DFT results

HSE06 hybrid DFT gives Mg on Zn's site next to a vacancy of Zn in wurtzite ZnO in P63mc (charge +1, spin 3/2, about Cs symmetry, nucleus: Zn with 4 O at 1.94 to 2.01 Å, 2.01 Å from the atom with the most spin, mean of 2 alike) (remark: the isotropic part lacks core polarization) an isotropic hyperfine coupling constant of ⁶⁷Zn of -6.39 MHz and an axial hyperfine parameter b(⁶⁷Zn) (where A∥ = a + 2b) of 0.77 MHz.
RPBE//rev-vdW-DF2 gives CH2C(CH)NCH* → CHC(CH)NCH* + H* on the Si-terminated CoSi2(111) surface a forward activation barrier from the adsorbed reactant of 0.98 eV.
CCSD(T)//ωB97X-D3(BJ) gives the gas-phase dissociative electron attachment e⁻ + Ga(OMe)3 → Ga(OMe)2⁻ + OCH3 (remark: not checked against measurements) an Eth (thermochemical, 0 K) of 1.65 eV.
transition-state theory on r²SCAN+rVV10 predicts that the reaction Si-H* + BuSH → Si-SBu* + H2 (BuSH = butanethiol) on (101) face of α-cristobalite (SiO2) bearing 4.9 silicon–hydrogen bonds per square nanometer (cell footprint 1.63 nm², gas pressure set to 10 Pa) (remark: not checked against measurements) has a log10 of the product desorption prefactor in s⁻¹ (250 °C) of 10.7 and a log10 k_des (k_des in s⁻¹) for the gaseous product at 250 °C of 11.4.
RPBE-D3//r²SCAN+rVV10 gives trisilylamine adsorbed on hydroxylated bixbyite Y2O3(111), with 3.1 bridging OH per nm² (associative (non-dissociative) adsorption at 0.52 nm⁻²) (remark: not checked against measurements) an E_ads (negative for stable adsorption) of -1.15 eV.
harmonic transition-state theory on RPBE//rev-vdW-DF2 predicts that the dissociation of adsorbed MoCl4 into adsorbed MoCl3 and Cl on Zn-precovered Mo(110) (14.3 Zn atoms per nm²) (slab area 1.12 × 10⁻¹⁴ cm² per cell) (remark: may be too fast, as any rise to the separated fragments isn't counted) has a base-10 logarithm of the forward reaction rate constant in s⁻¹ at 200 °C of 6.5, a base-10 logarithm of the forward reaction rate constant in s⁻¹ at 300 °C of 7.7, a base-10 logarithm of the forward reaction rate constant in s⁻¹ at 400 °C of 8.5 and a log10 of the reactive uptake coefficient per gas-surface collision at T = 300 °C of -5.5.
DFT (PBEsol) gives Ti incorporated on the Si sublattice in platinum monosilicide (PtSi) in Pnma, No. 62 (remark: not checked against measurements; the crystal distorts easily, so it may depend on the cell) a defect formation energy relative to the lowest-energy Ti site at the Pt-rich limit where a native defect becomes spontaneous of 0.08 eV, a defect formation energy relative to the lowest-energy Ti site at the Si-rich limit where a native defect becomes spontaneous of 2.01 eV and a formation energy relative to the most stable Ti site, at the midpoint of the chemical potential range of 1.04 eV.
scalar-relativistic PBE0 gives the Sc + Te system (two neutral atoms in free space) (lowest electronic state found, relative to the separated-atom limit) (remark: not checked against measurements) an E_int at R = 2 Å of -0.303 eV and an E_int at R = 2.2 Å of -2.707 eV.
r²SCAN+rVV10 predicts that the reaction SnCl4(g) → SnCl3* + Cl* (dissociative adsorption; the two halves go to the two atoms of one dimer) at whichever two nearby dimer atoms give the lowest path (bare Si and bare Si) on bare silicon (001) wafer surface, 2×1 reconstructed (slab model with a 2.36 nm² lateral cell) has a product-state bond length of the newly formed Sn–Si bond of 2.62 Å and a product-state bond length of the newly formed Cl–Si bond of 2.08 Å.
r2SCAN meta-GGA gives a Ga atom (bonded to 4 O; 3.73 Å from the defect) at an O vacancy (charge +2; the missing O was bonded to 1 Ga and 2 Zn; nearest metals Ga at 2.0 Å, Ga at 3.0 Å, Zn at 3.0 Å, Zn at 3.0 Å and Ga at 3.1 Å) in amorphous InGaZnO4 cooled from the melt at 270 K/ps (remark: not checked against measurements; a learned potential made the glass; includes a lasting rearrangement of the glass; without the cell's charged background, about 0.2 eV higher per unit of positive charge; with the core hole its sign may differ) an initial-state ΔBE(Ga 1s) vs. the Ga mean in the defect-free film of 0.21 eV and a Ga 1s BE shift (initial state only, same atom, defective minus pristine) of 0.12 eV.
ωB97M-V//PBE0-D3(BJ) predicts that the gas-phase reaction Al(acac)Cl2 → Al(acac)Cl + Cl (acac: acetylacetonate) (remark: not checked against measurements) has a ΔHr(T = 298 K) of 523.0 kJ mol⁻¹.
r²SCAN+rVV10 gives the reaction Ru(dmbd)(CO)3 → Ru(dmbd)(CO)2* + CO* (dissociative adsorption; dmbd = 2,3-dimethylbutadiene) on Pt(111), with a quarter layer of O in fcc hollows (2×2) (slab model with a 1.07 nm² lateral cell) (remark: this method missed its lab check on barriers; a barrierless path may exist) an Ea from the adsorbed state of 0.24 eV, a transition-state energy relative to the separated reactants of -1.48 eV, a barrier for the reverse reaction of 0.93 eV and a maximum uphill energy along the reaction pathway, from any state to any later one of 0.24 eV.
ωB97M-V//r²SCAN+rVV10 predicts that the reaction Al* + 3 F* + CH3SH(g) → AlF2(SCH3)(g) + HF(g) at the added Al atom (originally bonded to 5 F) on α-AlF3(01-12) with one added AlF3 unit (1.92 nm² cell) (remark: r2SCAN+rVV10 missed its lab check on which materials etch) has an energy change of the overall reaction per etched atom of 4.05 eV.
transition-state theory on rev-vdW-DF2//r²SCAN+rVV10 gives the reaction SiPh(OMe)3 → SiPh(OMe)2* + OMe* (SiPh(OMe)3 = trimethoxy(phenyl)silane) on amorphous HfO2 film surface with an areal OH density of 6.7/nm² (cell footprint 1.19 nm², gas pressure set to 10 Pa) (remark: this method missed its lab check on sticking probabilities; a lower path may exist; a proton moves first, over the path's highest saddle; includes a surface proton's move; one patch of a glass that a learned potential made; other bonds change too; the product can fall back, so it assumes a further step that takes 1 s) a log10(net TOF / s⁻¹) at 150 °C, without competing reactions of -1.5, a log10(net TOF / s⁻¹) at 250 °C, without competing reactions of -4.4, a log10(net TOF / s⁻¹) at 350 °C, without competing reactions of -6.4 and a log10(net TOF / s⁻¹) at 450 °C, without competing reactions of -7.8.
r²SCAN on r²SCAN+rVV10 geometries gives the reaction Si-O + HF → Si-F + H-O of one molecule with one Si-O bond in Si22C22O33H66 model of organosilicate glass (SiCOH) with a methyl-to-silicon ratio of 1 (r(Si–O) = 1.63 Å, θ(Si–O–Si) = 135°, one bond selected for low E_product, attacked Si CN = 3 (O) + 1 (C), leaving O CN = 2 (Si)) (remark: barely checked against measurements; the glass is a bond-switching model; probably about 0.2 eV too low, to judge by coupled cluster on molecules) an energy of the transition state with respect to the separated reactants (free molecule and glass) of 0.80 eV and a barrier height from the molecule's lowest-energy configuration adjacent to the bond of 0.91 eV.
r2SCAN meta-GGA gives a Ga atom (bonded to 4 O; 3.34 Å from the defect) at interstitial H (charge +1; as a hydroxyl; nearest metals In at 2.6 Å, In at 2.7 Å, Ga at 2.8 Å, In at 2.8 Å and Ga at 2.9 Å) in amorphous ternary oxide containing indium and gallium in a mole ratio of 1 to 1 (remark: such values missed their lab check; a learned potential made the glass) a C_Q(⁷¹Ga) of -10.1 MHz and a η (EFG) of 0.35.
rev-vdW-DF2//r²SCAN+rVV10 gives the reaction SiH2Cl2(g) → SiHCl2* + H* (dissociative adsorption) at the two atoms of one dimer (bare Si and bare Si) on clean Si(001)-2×1, with one C atom in the nearest like top site that isn't bonded to the site (2.36 nm² cell) (remark: not checked against measurements) an adsorption energy before reaction (negative if bound) of -0.47 eV and an energy of the product relative to the separated reactants of -2.28 eV.
RPBE//rev-vdW-DF2 predicts that dissociation of adsorbed SiCl3I into adsorbed SiCl3 and an adsorbed I atom on Ni-terminated δ-Ni2Si(100) (axes b < a < c) has a forward activation barrier from the adsorbed reactant of 0.54 eV and an energy of the activated complex relative to the reactant in the gas phase of 0.33 eV.
binary-encounter-Bethe (BEB) theory on Hartree-Fock orbitals with an ωB97M-V threshold predicts that gaseous RhCp(CO)2 (name: dicarbonyl(cyclopentadienyl)rhodium) (remark: not checked against measurements; Hartree-Fock's electronic state may differ from DFT's) has an electron-impact total ionization cross section (TICS) at 8 eV of 0.0803 Å², an electron-impact total ionization cross section (TICS) at 10 eV of 0.537 Å², an electron-impact total ionization cross section (TICS) at 12 eV of 1.35 Å², an electron-impact total ionization cross section (TICS) at 15 eV of 2.98 Å², an electron-impact total ionization cross section (TICS) at 20 eV of 6.53 Å² and an electron-impact total ionization cross section (TICS) at 30 eV of 12.8 Å².
PBEsol ΔSCF on r²SCAN+rVV10 geometries gives a Si atom (bonded to C and 3 Cl) of intact adsorbed Si(nPr)Cl3 on Ru(0001), with a quarter layer of O in hcp hollows (2×2) (coverage 0.99 per nm²) (remark: its lab check passed, but had no case like this; at best metastable, as a reacted form is lower) a Si 2p3/2 core-level binding energy relative to EF (calibrated against one experimental peak) of 102.51 eV.
LC-ωPBE-D3(BJ)/SMD//B3LYP-D4 predicts that the aqueous cleavage of the Si-C bond of Si(CH2SiH3)2(OH)-CH2SiH3 (a cluster model of SiC or SiCO) by HF (3 further explicit waters, etchant at 1 mol/L, dissociative path) (remark: this method missed its lab check) has a ΔGRC relative to isolated reactants (T = 25 °C) of 18.3 kJ mol⁻¹, a ΔG(TS1) vs. separated reactants (H transfer, 25 °C) of 151.3 kJ mol⁻¹, a free energy of INT1 (bond still intact) relative to isolated reactants at 25 °C of 149.5 kJ mol⁻¹, a Gibbs free energy of the second intermediate (bond cleaved, nothing in its place) relative to the separated reactants at 25 °C of 124.3 kJ mol⁻¹ and a G_rel of the product complex (25 °C, reference: infinitely separated reactants) of -78.5 kJ mol⁻¹.
PBEsol ΔSCF on r²SCAN+rVV10 geometries gives a surface Cu atom (bonded to H and 9 Cu; level with the adsorbate-free surface's top heavy atom; one of 3 alike) beside reacted SiH3Cl (split into ClH2Si (on Cu) and H (on Cu)) on clean Cu(111) (at a coverage of 1.14/nm²) (remark: its lab check passed, but had no case like this; other products may be lower) a Cu 2p3/2 core-level binding energy relative to EF (calibrated against one experimental peak) of 932.76 eV and a Cu 2p3/2 CLS relative to the substrate component of -0.05 eV.
HSE06-D3(BJ)//r²SCAN+rVV10 gives the reaction Si(OH)(OtBu)3 → C12H27O4Si* + H* (by O-H scission, opening one of the surface's Si-N bonds; Si(OH)(OtBu)3 = tris(tert-butoxy)(hydroxy)silane) on amorphous Si3N4 surface with 4.3 NH2 nm⁻² and 4.3 NH nm⁻² (1.16 nm² of surface per supercell) (remark: not checked against measurements; its edge-sharing tetrahedra may be unusually reactive; one patch of a glass that a learned potential made; the slab has a lower form) a reaction energy to the adsorbed products relative to the separated reactants (annealed surface) of -1.88 eV.
RPBE//r²SCAN+rVV10 predicts that the removal of one surface atom as H2O(g) on initially clean MgO(100) with 2.8 adsorbed HBr molecules per nm² (periodic surface cell, 1.41 nm² in area) (remark: not checked against measurements; a rebuilt layer, which a real surface needn't reach; an upper bound) has a removal energy at the easiest site found, with any ligands taken from the surface of 1.19 eV.
r2SCAN meta-GGA gives Cl hopping between interstitial positions in Mo3Al in Pm-3n, No. 223 (at the highest-energy saddle point for 3D diffusion, Cl coordinated by 1 Al and 3 Mo) a partial charge on chlorine from Bader analysis of -1.12 e and a V_Bader(Cl) of 14.1 Å3.
r²SCAN+SOC predicts that ScAu2In in Fm-3m, No. 225 (relaxed using the r2SCAN functional) has a ⟨vF⟩ of 8.37 ×10⁵ m/s.
r2SCAN meta-GGA gives F trapped at a vacancy in Ti in P63/mmc (F next to 5 Ti) (remark: not checked against measurements) a binding energy Eb between the vacancy and the F interstitial (zero-point vibrations omitted, positive if binding is favourable) of 0.64 eV and a ZPE-corrected binding energy of interstitial fluorine to the vacancy (positive for attraction) of 0.64 eV.
r²SCAN on r²SCAN+rVV10 geometries predicts that a Si atom (bonded to 2 H, and to Ti of the surface) of intact adsorbed SiH2I2 on clean TiN(100) slab (at a coverage of 0.86/nm²) (remark: partly dissociated, with a bond stretched by over 18%) has a Bader atomic charge q(Si) in the electronic ground state of 1.29 e, a Bader charge on core-ionised Si, counting the hole's positive charge of 0.67 e and a change in adsorbate Bader electron population from the ground state to the core-hole state (overestimates electron transfer) of 0.70.
r2SCAN meta-GGA gives hafnium-doped wurtzite GaN (12.5% of the cation sites) with 4.17% compensating cation vacancies (fully relaxed, one Ga40Hf6N48 SQS, uniform switching through the layered hexagonal (P6_3/mmc) structure) (remark: not checked against measurements) an energy barrier to polarisation reversal, ΔEb of 315.1 meV per formula unit, an E_reversed − E_initial (dopants fixed in place) of -0.8 meV per formula unit and a Ps along c (ΔP/2) of 121.1 μC/cm².
r²SCAN+rVV10 predicts that polar orthorhombic (Pca21) Hf0.5Zr0.5O2 with Gd on 6.25% of the cation sites and compensating vacancies on 1.56% of the O sites ((111) layer under equibiaxial strain of -2%, one Hf15Zr15Gd2O63 special quasi-random cell, domain-wall-free switching with interchange of spacer and polar sublayers) (remark: 4f levels left out) has a transition-state volume per cation of 33.44 Å3 and a calculated band gap Eg (at the transition state) of 4.0 eV.
binary-encounter-Bethe (BEB) theory on Hartree-Fock orbitals with an ωB97M-V threshold gives gaseous Ni(EtCp)2 (name: bis(ethylcyclopentadienyl)nickel) (remark: not checked against measurements; Hartree-Fock's electronic state may differ from DFT's) an electron-impact total ionization cross section (TICS) at 8 eV of 0.387 Å², an electron-impact total ionization cross section (TICS) at 10 eV of 1.47 Å², an electron-impact total ionization cross section (TICS) at 12 eV of 2.97 Å², an electron-impact total ionization cross section (TICS) at 15 eV of 5.68 Å², an electron-impact total ionization cross section (TICS) at 20 eV of 12.3 Å² and an electron-impact total ionization cross section (TICS) at 30 eV of 22.6 Å².
RPBE//rev-vdW-DF2 predicts that SiBr2Cl2* → SiBr2Cl* + Cl* on the Si-terminated TaSi2(10-12) surface has an energy of the activated complex relative to the reactant in the gas phase of 1.20 eV.